HSE run on boron nitride (space group F-43m), calcium substituting for boron (remark: this charge state isn't settled) finished: nearest-neighbour distance dNN of Ca (neighbour: N), charge +1 = 1.93 angstrom, off-center displacement of Ca (charge state +1) = 0.25 angstrom, nearest-neighbour distance dNN of Ca (neighbour: N), charge -1 = 1.94 angstrom, off-center displacement of Ca (charge state -1) = 0.03 angstrom